Simulation summary

HISS gives a near-interface O vacancy complexed with 2 H atoms at a-HfO2/monolayer MoS2 (at a depth of 1.1 Å in amorphous HfO2 from interface 1) (remark: one site in one model; one charge is only metastable; the passivant doesn't stay bonded at the defect; the defect moves or rebonds away from this site; the same calculation in HSE06 missed its lab check) a thermodynamic charge transition level ε(+4/+2) relative to the valence band maximum of monolayer MoS2 of 2.29 eV.